{"compound": "Pt₅Au₄", "space_group": "No. 139", "system": "neutral platinum on the gold site, supercell size: 27 atoms, chemical potential limit: Pt-rich", "method": "r2SCAN meta-GGA", "E_form [eV]": 0.20}